Relaxed structures from a DFT study of As on Si's site next to interstitial Si in Si (Fd-3m)

They can include metastable forms and reference structures, such as a clean host or a free molecule. Learned potentials proposed many of the starting structures, and made any amorphous part.

A periodic cell (AsSi216, charge +3), relaxed in HSE06:
217
Lattice="16.3327 0 0 0 0 16.3327 0 -16.3327 0" pbc="T T T"
Si 6.121 -15.65 0.677
Si 11.565 -15.65 0.683
Si 0.687 -15.646 0.685
Si 3.405 -12.929 0.68
Si 8.842 -12.928 0.677
Si 14.292 -12.927 0.682
Si 0.683 -10.213 0.677
Si 6.124 -10.21 0.679
Si 11.564 -10.206 0.677
Si 3.406 -7.491 0.677
Si 8.843 -7.49 0.68
Si 14.288 -7.492 0.682
Si 0.683 -4.769 0.683
Si 6.127 -4.769 0.677
Si 11.56 -4.773 0.685
Si 3.406 -2.041 0.682
Si 8.841 -2.045 0.682
Si 14.29 -2.043 0.687
Si 4.764 -14.29 2.038
Si 10.202 -14.287 2.036
Si 15.657 -14.286 2.04
Si 2.044 -11.569 2.038
Si 7.483 -11.569 2.04
Si 12.929 -11.562 2.033
Si 15.652 -8.857 2.033
Si 4.764 -8.85 2.04
Si 10.204 -8.85 2.038
Si 2.046 -6.132 2.036
Si 7.484 -6.129 2.038
Si 12.923 -6.133 2.04
Si 4.772 -3.405 2.033
Si 10.2 -3.41 2.04
Si 15.653 -3.406 2.038
Si 2.047 -0.676 2.04
Si 7.476 -0.682 2.033
Si 12.927 -0.68 2.038
Si 3.407 -15.651 3.4
Si 8.828 -15.644 3.385
Si 14.286 -15.648 3.39
Si 0.682 -12.927 3.4
Si 6.122 -12.928 3.398
Si 11.558 -12.914 3.385
Si 3.405 -10.211 3.398
Si 8.843 -10.208 3.398
Si 14.29 -10.21 3.399
Si 0.689 -7.505 3.385
Si 6.126 -7.491 3.398
Si 11.565 -7.492 3.4
Si 3.42 -4.775 3.385
Si 8.841 -4.768 3.4
Si 14.294 -4.771 3.39
Si 0.685 -2.047 3.39
Si 6.124 -2.043 3.399
Si 11.562 -2.039 3.39
Si 12.942 -14.26 4.731
Si 15.639 -6.159 4.731
Si 2.074 -3.392 4.731
Si 12.898 -3.435 4.744
Si 10.174 -0.695 4.731
Si 15.683 -0.651 4.744
Si 2.053 -14.281 4.754
Si 7.478 -14.289 4.759
Si 4.764 -11.569 4.76
Si 10.204 -11.564 4.759
Si 15.656 -11.566 4.758
Si 2.044 -8.855 4.759
Si 7.483 -8.85 4.76
Si 12.924 -8.853 4.758
Si 4.769 -6.13 4.759
Si 10.195 -6.138 4.754
Si 7.48 -3.409 4.758
Si 4.768 -0.677 4.758
Si 11.48 -15.566 6.022
Si 0.768 -4.853 6.022
Si 14.29 -2.043 6.047
Si 6.122 -15.65 6.122
Si 0.696 -15.638 6.121
Si 3.406 -12.927 6.124
Si 8.832 -12.918 6.113
Si 14.285 -12.916 6.119
Si 0.683 -10.211 6.122
Si 6.124 -10.21 6.12
Si 11.564 -10.208 6.122
Si 3.416 -7.501 6.113
Si 8.841 -7.492 6.124
Si 14.295 -7.503 6.119
Si 6.125 -4.769 6.122
Si 11.552 -4.781 6.121
Si 3.417 -2.048 6.119
Si 8.831 -2.038 6.119
Si 15.749 -3.502 7.407
Si 12.831 -0.584 7.407
Si 4.766 -14.288 7.482
Si 10.181 -14.267 7.493
Si 15.671 -14.267 7.466
Si 2.045 -11.567 7.482
Si 7.479 -11.565 7.485
Si 12.928 -11.562 7.484
Si 4.768 -8.854 7.485
Si 10.202 -8.852 7.482
Si 15.653 -8.857 7.484
Si 2.066 -6.152 7.493
Si 12.909 -6.152 7.466
Si 7.482 -6.131 7.482
Si 4.771 -3.406 7.484
Si 10.181 -3.424 7.466
Si 2.066 -0.662 7.466
Si 7.477 -0.681 7.484
Si 14.29 -2.043 8.654
Si 8.83 -15.646 8.839
Si 14.276 -15.588 8.84
Si 6.123 -12.928 8.846
Si 11.56 -12.916 8.839
Si 3.405 -10.21 8.846
Si 8.843 -10.209 8.846
Si 14.29 -10.209 8.846
Si 0.687 -7.503 8.839
Si 6.124 -7.491 8.846
Si 3.417 -4.773 8.839
Si 14.304 -4.831 8.84
Si 0.746 -2.057 8.84
Si 6.124 -2.043 8.846
Si 11.502 -2.029 8.84
Si 3.415 -15.649 8.853
Si 0.684 -12.919 8.853
Si 11.563 -7.5 8.853
Si 8.833 -4.77 8.853
Si 2.056 -14.278 10.199
Si 7.48 -14.286 10.211
Si 12.906 -14.263 10.228
Si 4.765 -11.568 10.207
Si 10.2 -11.566 10.211
Si 15.653 -11.562 10.208
Si 2.047 -8.853 10.211
Si 7.482 -8.851 10.207
Si 12.927 -8.857 10.208
Si 15.674 -6.156 10.228
Si 4.767 -6.133 10.211
Si 10.192 -6.141 10.199
Si 12.867 -3.466 10.218
Si 2.07 -3.428 10.228
Si 7.476 -3.406 10.208
Si 4.771 -0.68 10.208
Si 10.178 -0.659 10.228
Si 15.713 -0.62 10.218
Si 0.73 -15.603 11.626
Si 6.125 -15.65 11.571
Si 11.555 -15.64 11.571
Si 3.409 -12.924 11.574
Si 8.843 -12.929 11.569
Si 14.295 -12.916 11.573
Si 0.683 -10.208 11.571
Si 6.124 -10.209 11.569
Si 11.564 -10.211 11.571
Si 3.404 -7.49 11.569
Si 8.838 -7.495 11.574
Si 14.285 -7.503 11.573
Si 0.693 -4.779 11.571
Si 6.123 -4.769 11.571
Si 11.518 -4.815 11.626
Si 3.417 -2.038 11.573
Si 8.83 -2.048 11.573
As 14.29 -2.043 11.646
Si 4.766 -14.289 12.93
Si 10.197 -14.283 12.945
Si 15.645 -14.269 12.944
Si 2.044 -11.567 12.93
Si 7.483 -11.569 12.931
Si 12.924 -11.566 12.934
Si 10.203 -8.852 12.93
Si 15.656 -8.853 12.934
Si 4.764 -8.85 12.931
Si 2.05 -6.136 12.945
Si 7.481 -6.13 12.93
Si 12.935 -6.15 12.944
Si 4.767 -3.409 12.934
Si 10.183 -3.398 12.944
Si 2.064 -0.688 12.944
Si 7.48 -0.677 12.934
Si 15.706 -3.459 13.008
Si 12.875 -0.628 13.008
Si 8.84 -15.652 14.295
Si 3.412 -15.645 14.299
Si 14.311 -15.635 14.317
Si 0.688 -12.921 14.299
Si 6.124 -12.928 14.291
Si 11.567 -12.925 14.295
Si 3.405 -10.209 14.291
Si 8.843 -10.21 14.291
Si 14.29 -10.21 14.293
Si 0.681 -7.494 14.295
Si 6.124 -7.491 14.291
Si 11.559 -7.498 14.299
Si 3.408 -4.767 14.295
Si 8.835 -4.774 14.299
Si 14.269 -4.784 14.317
Si 11.549 -2.064 14.317
Si 0.698 -2.022 14.317
Si 6.124 -2.043 14.293
Si 2.044 -14.289 15.653
Si 7.481 -14.289 15.653
Si 12.921 -14.283 15.661
Si 4.764 -11.569 15.652
Si 10.203 -11.567 15.653
Si 15.652 -11.568 15.653
Si 2.045 -8.852 15.653
Si 12.929 -8.851 15.653
Si 7.483 -8.85 15.652
Si 4.766 -6.13 15.653
Si 10.203 -6.13 15.653
Si 15.66 -6.136 15.661
Si 2.05 -3.413 15.661
Si 7.482 -3.405 15.653
Si 12.926 -3.407 15.671
Si 4.765 -0.682 15.653
Si 10.197 -0.674 15.661
Si 15.654 -0.679 15.671

A periodic cell (AsSi216, charge +2, net moment 1 μB), relaxed in HSE06:
217
Lattice="16.3327 0 0 0 0 16.3327 0 -16.3327 0" pbc="T T T"
Si 0.686 -15.647 0.687
Si 6.134 -15.645 0.69
Si 11.566 -15.648 0.679
Si 3.406 -12.921 0.693
Si 8.846 -12.922 0.674
Si 14.292 -12.925 0.68
Si 0.684 -10.2 0.694
Si 6.127 -10.205 0.682
Si 11.567 -10.198 0.668
Si 3.406 -7.486 0.685
Si 8.847 -7.485 0.679
Si 14.29 -7.508 0.699
Si 0.686 -4.77 0.691
Si 6.127 -4.764 0.682
Si 11.566 -4.77 0.683
Si 3.41 -2.043 0.691
Si 8.847 -2.044 0.677
Si 14.291 -2.046 0.687
Si 4.765 -14.29 2.045
Si 10.201 -14.284 2.032
Si 15.651 -14.287 2.039
Si 2.043 -11.564 2.049
Si 7.485 -11.567 2.04
Si 12.928 -11.555 2.027
Si 4.765 -8.847 2.044
Si 10.207 -8.846 2.038
Si 2.046 -6.127 2.05
Si 7.485 -6.127 2.04
Si 12.928 -6.132 2.041
Si 4.765 -3.407 2.047
Si 10.201 -3.411 2.034
Si 15.653 -3.408 2.042
Si 2.044 -0.68 2.043
Si 7.474 -0.684 2.029
Si 12.924 -0.68 2.034
Si 15.653 -8.85 2.064
Si 3.405 -15.654 3.403
Si 8.81 -15.64 3.365
Si 14.28 -15.646 3.388
Si 0.679 -12.929 3.401
Si 6.118 -12.922 3.401
Si 11.56 -12.908 3.379
Si 3.4 -10.203 3.406
Si 8.843 -10.203 3.398
Si 14.287 -10.214 3.407
Si 0.683 -7.476 3.417
Si 6.124 -7.485 3.402
Si 11.567 -7.489 3.401
Si 3.407 -4.769 3.407
Si 8.844 -4.768 3.399
Si 14.287 -4.766 3.397
Si 0.679 -2.042 3.396
Si 6.122 -2.044 3.402
Si 11.553 -2.039 3.384
Si 12.914 -14.272 4.728
Si 12.907 -3.411 4.741
Si 10.14 -0.688 4.695
Si 15.644 -0.677 4.742
Si 2.047 -14.286 4.756
Si 7.477 -14.284 4.757
Si 4.759 -11.564 4.764
Si 10.203 -11.562 4.759
Si 15.65 -11.574 4.763
Si 2.038 -8.847 4.768
Si 7.483 -8.846 4.762
Si 12.929 -8.849 4.761
Si 4.763 -6.129 4.768
Si 10.203 -6.131 4.758
Si 15.642 -6.113 4.775
Si 2.045 -3.393 4.759
Si 7.479 -3.411 4.756
Si 4.766 -0.678 4.765
Si 11.438 -15.592 5.993
Si 0.672 -15.651 6.098
Si 6.124 -15.648 6.121
Si 3.4 -12.929 6.124
Si 8.823 -12.908 6.115
Si 14.274 -12.93 6.113
Si 0.676 -10.211 6.123
Si 6.113 -10.198 6.122
Si 11.566 -10.206 6.122
Si 3.394 -7.484 6.124
Si 8.846 -7.489 6.122
Si 14.291 -7.492 6.123
Si 6.128 -4.77 6.121
Si 11.56 -4.768 6.116
Si 0.692 -4.744 6.125
Si 3.412 -2.052 6.127
Si 8.829 -2.039 6.108
Si 14.23 -1.999 6.082
Si 12.757 -0.617 7.312
Si 4.769 -14.283 7.48
Si 10.173 -14.272 7.47
Si 15.662 -14.29 7.457
Si 2.036 -11.572 7.482
Si 7.472 -11.555 7.483
Si 12.928 -11.568 7.483
Si 15.651 -8.851 7.485
Si 4.754 -8.845 7.489
Si 10.205 -8.849 7.484
Si 2.038 -6.123 7.494
Si 7.486 -6.132 7.484
Si 12.916 -6.14 7.471
Si 4.777 -3.411 7.489
Si 10.186 -3.411 7.462
Si 15.568 -3.375 7.486
Si 7.479 -0.68 7.479
Si 2.064 -0.635 7.462
Si 14.093 -15.577 8.648
Si 8.833 -15.646 8.835
Si 0.667 -12.93 8.845
Si 6.125 -12.925 8.847
Si 11.558 -12.93 8.829
Si 3.4 -10.215 8.848
Si 8.852 -10.214 8.843
Si 14.289 -10.209 8.844
Si 0.685 -7.497 8.844
Si 6.144 -7.508 8.845
Si 11.568 -7.492 8.847
Si 3.465 -4.823 8.841
Si 8.842 -4.766 8.842
Si 14.291 -4.809 8.846
Si 0.858 -2.172 8.776
Si 6.132 -2.046 8.846
Si 11.526 -2 8.786
Si 3.43 -15.651 8.857
Si 14.745 -1.399 9.301
Si 12.93 -3.375 10.123
Si 2.079 -14.254 10.183
Si 7.484 -14.287 10.207
Si 12.902 -14.291 10.217
Si 4.777 -11.558 10.21
Si 10.208 -11.574 10.205
Si 15.651 -11.565 10.207
Si 2.046 -8.853 10.21
Si 12.929 -8.851 10.206
Si 7.509 -8.85 10.209
Si 4.802 -6.164 10.223
Si 15.66 -6.151 10.215
Si 10.22 -6.113 10.197
Si 2.137 -3.497 10.244
Si 7.487 -3.408 10.208
Si 4.783 -0.686 10.215
Si 10.187 -0.677 10.2
As 0.096 -1.291 10.984
Si 11.543 -15.651 11.559
Si 6.132 -15.647 11.574
Si 3.424 -12.913 11.582
Si 8.846 -12.929 11.566
Si 14.29 -12.93 11.555
Si 0.683 -10.209 11.57
Si 6.139 -10.201 11.572
Si 11.568 -10.211 11.564
Si 3.412 -7.502 11.573
Si 8.861 -7.477 11.571
Si 14.289 -7.497 11.573
Si 0.69 -4.802 11.578
Si 6.135 -4.77 11.573
Si 11.57 -4.744 11.58
Si 3.429 -2.034 11.589
Si 8.841 -2.042 11.567
Si 0.838 -15.499 11.726
Si 14.221 -2.172 11.745
Si 4.782 -14.283 12.939
Si 10.201 -14.286 12.935
Si 2.046 -11.563 12.934
Si 7.494 -11.564 12.93
Si 12.927 -11.572 12.924
Si 4.773 -8.853 12.938
Si 15.655 -8.853 12.934
Si 10.213 -8.847 12.926
Si 2.056 -6.147 12.944
Si 7.495 -6.127 12.934
Si 12.938 -6.123 12.926
Si 4.779 -3.411 12.942
Si 10.203 -3.393 12.933
Si 7.488 -0.68 12.932
Si 15.627 -14.254 12.967
Si 15.689 -3.497 13.025
Si 2.139 -0.653 13.027
Si 12.907 -0.635 12.952
Si 8.848 -15.654 14.292
Si 14.302 -15.651 14.318
Si 0.694 -12.913 14.312
Si 6.138 -12.921 14.294
Si 11.569 -12.929 14.288
Si 3.411 -10.21 14.299
Si 8.851 -10.203 14.288
Si 14.293 -10.215 14.288
Si 0.686 -7.502 14.3
Si 6.13 -7.486 14.294
Si 11.569 -7.484 14.282
Si 3.408 -4.768 14.296
Si 8.852 -4.769 14.295
Si 11.572 -2.052 14.3
Si 0.701 -2.034 14.317
Si 6.136 -2.043 14.298
Si 3.476 -15.626 14.364
Si 14.286 -4.823 14.353
Si 10.209 -11.564 15.647
Si 12.934 -8.845 15.642
Si 2.051 -14.283 15.67
Si 7.49 -14.29 15.652
Si 12.925 -14.283 15.657
Si 4.77 -11.57 15.658
Si 15.654 -11.558 15.664
Si 2.05 -8.853 15.661
Si 7.489 -8.847 15.653
Si 15.668 -6.164 15.69
Si 4.769 -6.127 15.657
Si 10.212 -6.129 15.651
Si 2.054 -3.411 15.667
Si 7.492 -3.407 15.653
Si 12.934 -3.411 15.664
Si 4.799 -0.69 15.687
Si 10.21 -0.678 15.654
Si 15.66 -0.686 15.67

A periodic cell (AsSi216, charge +1), relaxed in HSE06:
217
Lattice="16.3327 0 0 0 0 16.3327 0 -16.3327 0" pbc="T T T"
Si 0.689 -15.644 0.687
Si 6.119 -15.648 0.673
Si 11.57 -15.646 0.685
Si 3.405 -12.928 0.68
Si 8.845 -12.926 0.68
Si 14.296 -12.92 0.681
Si 0.685 -10.215 0.673
Si 6.127 -10.207 0.681
Si 11.567 -10.202 0.684
Si 3.408 -7.488 0.679
Si 8.847 -7.486 0.683
Si 14.292 -7.491 0.683
Si 0.687 -4.763 0.685
Si 6.131 -4.766 0.684
Si 11.565 -4.768 0.687
Si 3.413 -2.038 0.681
Si 8.842 -2.041 0.683
Si 14.295 -2.038 0.69
Si 4.765 -14.288 2.04
Si 10.204 -14.286 2.04
Si 15.657 -14.278 2.038
Si 2.045 -11.568 2.04
Si 7.487 -11.566 2.043
Si 12.931 -11.561 2.034
Si 15.656 -8.858 2.032
Si 4.768 -8.846 2.043
Si 10.209 -8.842 2.046
Si 2.047 -6.129 2.04
Si 7.492 -6.124 2.046
Si 12.93 -6.132 2.04
Si 4.772 -3.402 2.034
Si 10.201 -3.403 2.04
Si 15.658 -3.402 2.042
Si 2.055 -0.676 2.038
Si 7.475 -0.677 2.032
Si 12.931 -0.675 2.042
Si 3.408 -15.648 3.405
Si 8.832 -15.647 3.388
Si 14.292 -15.635 3.389
Si 0.686 -12.925 3.405
Si 6.125 -12.927 3.401
Si 11.566 -12.914 3.388
Si 3.407 -10.208 3.401
Si 8.848 -10.204 3.403
Si 14.293 -10.211 3.396
Si 0.686 -7.502 3.388
Si 6.13 -7.486 3.403
Si 11.567 -7.481 3.409
Si 3.419 -4.768 3.388
Si 8.853 -4.766 3.409
Si 14.295 -4.77 3.389
Si 0.698 -2.041 3.389
Si 6.122 -2.04 3.396
Si 11.563 -2.039 3.389
Si 12.936 -14.263 4.739
Si 15.646 -6.152 4.738
Si 2.07 -3.397 4.739
Si 12.922 -3.411 4.733
Si 10.181 -0.687 4.738
Si 15.701 -0.633 4.727
Si 2.053 -14.28 4.765
Si 7.482 -14.288 4.762
Si 4.77 -11.563 4.763
Si 10.207 -11.565 4.763
Si 15.655 -11.565 4.762
Si 2.045 -8.851 4.762
Si 12.929 -8.855 4.752
Si 7.492 -8.841 4.765
Si 4.769 -6.126 4.763
Si 10.226 -6.108 4.779
Si 7.478 -3.404 4.752
Si 4.768 -0.678 4.762
Si 11.495 -15.579 6.048
Si 0.754 -4.838 6.048
Si 14.306 -2.027 6.02
Si 0.7 -15.633 6.135
Si 6.123 -15.647 6.126
Si 3.412 -12.921 6.126
Si 8.833 -12.916 6.121
Si 14.291 -12.922 6.123
Si 0.686 -10.21 6.126
Si 6.13 -10.203 6.122
Si 11.568 -10.206 6.124
Si 3.417 -7.501 6.121
Si 8.855 -7.479 6.123
Si 14.297 -7.511 6.112
Si 6.127 -4.765 6.123
Si 3.411 -2.042 6.123
Si 8.822 -2.036 6.111
Si 11.593 -4.74 6.151
Si 15.809 -3.447 7.431
Si 12.886 -0.524 7.431
Si 4.769 -14.283 7.487
Si 10.185 -14.265 7.49
Si 15.668 -14.266 7.485
Si 2.051 -11.565 7.487
Si 7.48 -11.561 7.487
Si 12.93 -11.564 7.485
Si 4.772 -8.854 7.487
Si 10.201 -8.851 7.485
Si 15.657 -8.853 7.486
Si 12.921 -6.172 7.468
Si 2.068 -6.148 7.49
Si 7.482 -6.132 7.485
Si 4.77 -3.403 7.485
Si 10.161 -3.413 7.468
Si 2.067 -0.666 7.485
Si 7.48 -0.676 7.486
Si 13.715 -2.618 8.258
Si 8.833 -15.638 8.843
Si 14.269 -15.594 8.836
Si 6.124 -12.923 8.848
Si 11.564 -12.918 8.845
Si 3.41 -10.209 8.848
Si 8.842 -10.208 8.847
Si 14.294 -10.209 8.848
Si 0.696 -7.5 8.843
Si 6.126 -7.491 8.847
Si 14.305 -4.865 8.826
Si 3.415 -4.769 8.845
Si 0.739 -2.064 8.836
Si 6.125 -2.039 8.848
Si 11.469 -2.029 8.826
Si 3.413 -15.641 8.852
Si 0.692 -12.92 8.852
Si 11.565 -7.504 8.85
Si 8.829 -4.768 8.85
Si 15.621 -0.712 10.123
Si 2.028 -14.306 10.21
Si 7.482 -14.281 10.211
Si 12.929 -14.257 10.221
Si 4.758 -11.575 10.21
Si 10.205 -11.563 10.209
Si 15.657 -11.565 10.211
Si 2.052 -8.851 10.211
Si 7.482 -8.851 10.209
Si 12.932 -8.852 10.211
Si 15.688 -6.157 10.241
Si 4.771 -6.128 10.209
Si 10.199 -6.134 10.199
Si 2.077 -3.405 10.221
Si 7.481 -3.401 10.211
Si 4.769 -0.676 10.211
Si 10.176 -0.645 10.241
Si 12.884 -3.449 10.305
Si 0.648 -15.686 11.551
Si 6.127 -15.648 11.571
Si 11.573 -15.631 11.571
Si 3.394 -12.94 11.569
Si 8.85 -12.928 11.57
Si 14.296 -12.914 11.582
Si 0.685 -10.206 11.571
Si 6.121 -10.212 11.57
Si 11.57 -10.208 11.573
Si 3.406 -7.484 11.57
Si 8.843 -7.49 11.571
Si 14.293 -7.502 11.58
Si 0.702 -4.76 11.571
Si 6.125 -4.763 11.573
Si 11.515 -4.818 11.649
Si 3.419 -2.037 11.582
Si 8.832 -2.04 11.58
As 14.29 -2.044 11.661
Si 4.763 -14.289 12.929
Si 10.209 -14.283 12.943
Si 15.658 -14.292 12.92
Si 2.044 -11.57 12.93
Si 7.486 -11.568 12.932
Si 12.931 -11.561 12.939
Si 15.657 -8.852 12.939
Si 4.765 -8.847 12.932
Si 10.208 -8.848 12.931
Si 2.051 -6.125 12.943
Si 7.485 -6.125 12.931
Si 4.772 -3.402 12.939
Si 2.041 -0.675 12.92
Si 7.481 -0.676 12.939
Si 12.94 -6.152 12.955
Si 10.181 -3.394 12.955
Si 15.711 -3.44 13.009
Si 12.893 -0.622 13.009
Si 3.4 -15.649 14.286
Si 8.846 -15.649 14.295
Si 14.314 -15.624 14.319
Si 0.685 -12.934 14.286
Si 6.124 -12.928 14.29
Si 11.57 -12.92 14.298
Si 3.405 -10.209 14.29
Si 8.846 -10.206 14.292
Si 14.294 -10.207 14.298
Si 0.684 -7.487 14.295
Si 6.127 -7.487 14.292
Si 11.566 -7.499 14.306
Si 3.413 -4.763 14.298
Si 8.834 -4.767 14.306
Si 14.28 -4.776 14.316
Si 11.557 -2.053 14.316
Si 0.709 -2.02 14.319
Si 6.126 -2.04 14.298
Si 15.656 -11.573 15.646
Si 4.761 -0.677 15.646
Si 2.045 -14.289 15.65
Si 7.484 -14.287 15.653
Si 12.926 -14.277 15.664
Si 4.766 -11.567 15.653
Si 10.207 -11.562 15.656
Si 12.933 -8.852 15.659
Si 2.047 -8.849 15.653
Si 7.487 -8.846 15.654
Si 4.771 -6.127 15.656
Si 10.207 -6.126 15.655
Si 15.662 -6.131 15.663
Si 2.056 -3.407 15.664
Si 7.481 -3.4 15.659
Si 12.931 -3.402 15.671
Si 10.202 -0.671 15.663
Si 15.658 -0.675 15.669

A periodic cell (AsSi216, charge +1), relaxed in HSE06:
217
Lattice="16.3327 0 0 0 0 16.3327 0 -16.3327 0" pbc="T T T"
Si 3.405 -2.098 0.624
Si 0.66 -15.662 0.656
Si 6.124 -15.663 0.669
Si 11.565 -15.65 0.683
Si 3.396 -12.934 0.668
Si 8.844 -12.929 0.686
Si 14.285 -12.93 0.679
Si 0.674 -10.202 0.682
Si 6.121 -10.205 0.685
Si 11.565 -10.206 0.687
Si 3.4 -7.482 0.689
Si 8.847 -7.483 0.689
Si 14.283 -7.485 0.685
Si 0.672 -4.768 0.679
Si 6.127 -4.765 0.68
Si 11.563 -4.762 0.684
Si 8.845 -2.039 0.682
Si 14.282 -2.042 0.68
Si 1.989 -0.792 1.93
Si 4.725 -14.33 2.018
Si 10.207 -14.287 2.044
Si 15.641 -14.299 2.029
Si 2.037 -11.574 2.03
Si 7.477 -11.566 2.043
Si 12.927 -11.569 2.043
Si 10.206 -8.848 2.047
Si 15.646 -8.845 2.046
Si 2.036 -6.122 2.045
Si 7.488 -6.118 2.043
Si 12.919 -6.129 2.044
Si 4.758 -3.412 2.033
Si 10.205 -3.398 2.044
Si 15.631 -3.418 2.037
Si 7.483 -0.68 2.042
Si 12.925 -0.679 2.043
Si 4.771 -8.84 2.051
Si 3.327 -15.792 3.262
Si 8.852 -15.654 3.4
Si 14.286 -15.651 3.403
Si 6.101 -12.98 3.399
Si 0.663 -12.923 3.375
Si 11.567 -12.927 3.405
Si 3.356 -10.179 3.396
Si 8.845 -10.206 3.407
Si 14.287 -10.208 3.404
Si 0.666 -7.474 3.404
Si 6.13 -7.472 3.411
Si 11.565 -7.487 3.409
Si 3.398 -4.764 3.403
Si 8.848 -4.758 3.406
Si 14.275 -4.769 3.404
Si 0.66 -2.066 3.393
Si 6.123 -2.053 3.392
Si 11.565 -2.038 3.405
Si 1.943 -14.448 4.608
Si 4.893 -11.393 4.691
Si 4.725 -0.704 4.724
Si 7.506 -14.286 4.768
Si 12.926 -14.29 4.765
Si 10.211 -11.561 4.765
Si 15.644 -11.577 4.763
Si 2.031 -8.814 4.779
Si 7.538 -8.788 4.763
Si 12.93 -8.844 4.769
Si 4.764 -6.114 4.768
Si 10.224 -6.103 4.766
Si 15.641 -6.118 4.769
Si 2.03 -3.408 4.76
Si 7.485 -3.399 4.766
Si 12.926 -3.397 4.764
Si 10.207 -0.678 4.768
Si 15.641 -0.693 4.756
Si 4.136 -13.9 5.155
Si 0.662 -15.68 6.132
Si 6.1 -15.655 6.073
Si 11.567 -15.649 6.128
Si 8.863 -12.924 6.13
Si 14.282 -12.927 6.128
Si 0.642 -10.173 6.105
Si 11.569 -10.201 6.13
Si 3.404 -7.465 6.137
Si 14.279 -7.473 6.131
Si 8.878 -7.447 6.141
Si 0.672 -4.76 6.129
Si 6.126 -4.757 6.13
Si 11.571 -4.747 6.131
Si 3.396 -2.054 6.121
Si 8.843 -2.036 6.125
Si 14.285 -2.043 6.125
Si 6.204 -10.114 6.161
As 3.98 -12.202 6.853
Si 10.211 -14.289 7.494
Si 15.644 -14.292 7.478
Si 7.512 -11.56 7.495
Si 12.926 -11.563 7.492
Si 4.752 -8.822 7.51
Si 10.217 -8.835 7.495
Si 15.636 -8.825 7.502
Si 2.034 -6.112 7.495
Si 7.488 -6.111 7.494
Si 12.923 -6.112 7.493
Si 4.763 -3.399 7.489
Si 10.203 -3.394 7.49
Si 15.646 -3.398 7.488
Si 2.037 -0.693 7.481
Si 7.476 -0.678 7.489
Si 12.927 -0.679 7.485
Si 1.896 -11.415 7.64
Si 4.892 -14.363 7.662
Si 14.286 -15.651 8.847
Si 8.844 -15.647 8.849
Si 6.121 -2.037 8.849
Si 11.565 -2.035 8.848
Si 3.355 -15.659 8.876
Si 0.641 -12.95 8.882
Si 6.204 -12.894 8.94
Si 11.569 -12.924 8.854
Si 8.859 -10.193 8.861
Si 14.282 -10.2 8.855
Si 3.37 -10.114 8.94
Si 0.672 -7.465 8.861
Si 6.126 -7.467 8.861
Si 11.57 -7.474 8.858
Si 3.4 -4.754 8.853
Si 8.845 -4.751 8.855
Si 14.284 -4.752 8.852
Si 0.674 -2.04 8.853
Si 2.03 -14.276 10.24
Si 12.93 -14.285 10.211
Si 10.217 -11.56 10.22
Si 15.636 -11.552 10.229
Si 4.752 -11.544 10.233
Si 7.484 -8.838 10.216
Si 12.929 -8.835 10.219
Si 4.762 -6.108 10.22
Si 10.203 -6.116 10.215
Si 15.642 -6.109 10.215
Si 2.039 -3.395 10.213
Si 7.484 -3.392 10.215
Si 12.922 -3.396 10.21
Si 4.771 -0.671 10.215
Si 10.205 -0.675 10.206
Si 15.646 -0.676 10.21
Si 7.538 -14.291 10.267
Si 2.019 -8.773 10.282
Si 0.666 -15.651 11.581
Si 6.129 -15.643 11.583
Si 11.565 -15.646 11.568
Si 3.404 -12.917 11.589
Si 8.878 -12.914 11.607
Si 14.279 -12.923 11.582
Si 0.672 -10.194 11.589
Si 6.126 -10.193 11.587
Si 11.57 -10.197 11.581
Si 8.844 -7.478 11.577
Si 14.29 -7.476 11.578
Si 3.409 -7.446 11.609
Si 0.677 -4.755 11.574
Si 6.127 -4.753 11.575
Si 11.565 -4.757 11.574
Si 3.4 -2.033 11.573
Si 8.847 -2.033 11.571
Si 14.283 -2.037 11.569
Si 4.764 -14.286 12.94
Si 15.641 -14.286 12.937
Si 2.034 -11.559 12.942
Si 7.488 -11.56 12.943
Si 12.924 -11.561 12.943
Si 4.762 -8.835 12.946
Si 10.204 -8.84 12.938
Si 15.642 -8.839 12.946
Si 2.033 -6.109 12.945
Si 7.482 -6.118 12.936
Si 12.924 -6.119 12.936
Si 4.762 -3.397 12.932
Si 10.203 -3.398 12.933
Si 15.642 -3.399 12.929
Si 2.035 -0.677 12.933
Si 7.488 -0.678 12.936
Si 12.919 -0.678 12.926
Si 10.224 -14.288 12.951
Si 3.398 -15.651 14.291
Si 14.274 -15.651 14.286
Si 8.848 -15.648 14.296
Si 0.672 -12.926 14.294
Si 6.126 -12.925 14.298
Si 11.572 -12.924 14.308
Si 3.4 -10.201 14.3
Si 8.845 -10.2 14.303
Si 14.284 -10.202 14.302
Si 0.677 -7.481 14.3
Si 6.127 -7.479 14.302
Si 11.565 -7.48 14.297
Si 3.403 -4.769 14.286
Si 8.845 -4.759 14.295
Si 14.286 -4.76 14.295
Si 0.672 -2.043 14.286
Si 6.127 -2.042 14.29
Si 11.563 -2.038 14.293
Si 2.03 -14.294 15.646
Si 2.028 -3.431 15.624
Si 4.758 -0.689 15.642
Si 15.631 -0.684 15.637
Si 7.485 -14.289 15.655
Si 12.926 -14.29 15.657
Si 4.763 -11.565 15.655
Si 10.204 -11.565 15.661
Si 15.646 -11.566 15.657
Si 2.039 -8.842 15.66
Si 7.484 -8.84 15.662
Si 12.922 -8.844 15.659
Si 4.762 -6.123 15.657
Si 10.203 -6.121 15.657
Si 15.642 -6.126 15.656
Si 7.484 -3.4 15.655
Si 12.922 -3.401 15.653
Si 10.205 -0.678 15.656
